Calculated properties

r²SCAN+rVV10 run on Ga-doped monoclinic Hf0.5Zr0.5O2 (P21/c) with Ga on 6.25% of cation sites and charge-compensating vacancies on 1.56% of O sites, in-plane lattice fixed to the polar phase's (111) plane at -2% biaxial strain, most stable orientation of this phase, one Hf15Zr15Ga2O63 special quasirandom structure (remark: the monoclinic phase is strongly distorted) finished: effective coordination number of gallium = 4.7, average bond distance of Ga to its bonded neighbors = 1.948 angstrom, effective coordination number of hafnium = 6.3, average bond distance of Hf to its bonded neighbors = 2.109 angstrom, effective coordination number of zirconium = 6.2, average bond distance of Zr to its bonded neighbors = 2.117 angstrom
r²SCAN+rVV10 run on layered h-GaN (constrained flat) with 6.25 cat.% Mg and charge-compensating nitrogen vacancies (2.08% of N sites), zero external stress, random alloy modelled by one Ga45Mg3N47 SQS finished: effective coordination number of gallium = 3.7, average bond distance of Ga to its bonded neighbors = 1.953 angstrom, effective coordination number of magnesium = 4.1, average bond distance of Mg to its bonded neighbors = 2.059 angstrom, effective coordination number of nitrogen = 3.8, average bond distance of N to its bonded neighbors = 1.957 angstrom
r²SCAN+rVV10 run on wurtzite GaN with 8.33% Be and 8.33% Ge on the cation sublattice, zero external stress, random alloy modelled by one Ga40Be4Ge4N48 SQS finished: effective coordination number of gallium = 4.0, average bond distance of Ga to its bonded neighbors = 1.939 angstrom, effective coordination number of beryllium = 4.0, average bond distance of Be to its bonded neighbors = 1.809 angstrom, effective coordination number of germanium = 4.0, average bond distance of Ge to its bonded neighbors = 1.875 angstrom
r²SCAN+rVV10 run on layered hexagonal GaN alloyed with La (8.33% of the cation sublattice), flat layers imposed, Ga44La4N48 SQS supercell, one configuration, coherent with wurtzite (0001) at -3% biaxial strain finished: effective coordination number of gallium = 3.2, average bond distance of Ga to its bonded neighbors = 1.861 angstrom, effective coordination number of lanthanum = 3.5, average bond distance of La to its bonded neighbors = 2.321 angstrom, effective coordination number of nitrogen = 3.0, average bond distance of N to its bonded neighbors = 1.861 angstrom
r²SCAN+rVV10 run on wurtzite GaN with 8.33% Be and 8.33% Sn on the cation sublattice, zero external stress, random alloy modelled by one Ga40Be4Sn4N48 SQS finished: effective coordination number of gallium = 4.0, average bond distance of Ga to its bonded neighbors = 1.946 angstrom, effective coordination number of beryllium = 4.0, average bond distance of Be to its bonded neighbors = 1.824 angstrom, effective coordination number of tin = 4.0, average bond distance of Sn to its bonded neighbors = 2.040 angstrom
r²SCAN+rVV10 run on w-GaN:Y with Y at 50% of cation sites, zero external stress, random alloy modelled by one Ga24Y24N48 SQS finished: effective coordination number of gallium = 3.8, average bond distance of Ga to its bonded neighbors = 1.971 angstrom, effective coordination number of yttrium = 4.2, average bond distance of Y to its bonded neighbors = 2.267 angstrom, effective coordination number of nitrogen = 3.5, average bond distance of N to its bonded neighbors = 2.071 angstrom
r²SCAN+rVV10 run on cubic (zinc blende) GaN with 2.08% cation substitution by Zn and 2.08% anion substitution by O, zero external stress, random alloy modelled by one Ga47ZnN47O SQS finished: effective coordination number of gallium = 4.0, average bond distance of Ga to its bonded neighbors = 1.943 angstrom, effective coordination number of zinc = 3.8, average bond distance of Zn to its bonded neighbors = 2.001 angstrom, effective coordination number of nitrogen = 4.0, average bond distance of N to its bonded neighbors = 1.943 angstrom
r²SCAN+rVV10 run on layered hexagonal GaN alloyed with In (33.3% of the cation sublattice), flat layers imposed, Ga32In16N48 SQS supercell, one configuration, coherent with wurtzite (0001) at -1% biaxial strain finished: effective coordination number of gallium = 3.1, average bond distance of Ga to its bonded neighbors = 1.848 angstrom, effective coordination number of indium = 3.5, average bond distance of In to its bonded neighbors = 2.065 angstrom, effective coordination number of nitrogen = 3.0, average bond distance of N to its bonded neighbors = 1.890 angstrom